Crystal	Case	Theory	Remark	Pull-back force on OSiF2(OH) at 10.3 fs [eV/Å]	Pull-back force on OSiF2(OH) at 20.8 fs [eV/Å]	Pull-back force on OSiF2(OH) at 34.3 fs [eV/Å]	Pull-back force on OSiF2(OH) at 49.3 fs [eV/Å]	Pull-back force on OSiF2(OH) at 71.8 fs [eV/Å]	Pull-back force on OSiF2(OH) at 101.8 fs [eV/Å]
rearranged form of amorphous SiO2 with free OH, then modified (added HF: 5.5 per nm²)	recoil ejection of OSiF2(OH) from the surface, kick along the outward normal to the group OSiF2(OH) as a whole, which has 1 O-Si bond to the surface and whose O lies 2.54 Å below the highest atom, 1.45 nm² cell at 0 K, one trajectory after a recoil of 14.4 eV	r2SCAN molecular dynamics	a learned potential made the glass	5.50	5.71	5.86	5.38	1.89	0.28